First-principles data

* atomic hydrogen adsorbed on ruthenium (0001) with CO preadsorbed at 7.5 per nm², 1.59 nm² cell: RPBE//rev-vdW-DF2 (remark: the same calculation in rev-vdW-DF2 missed its lab check on clean surfaces) formation energy (against H2(g)) -0.28 eV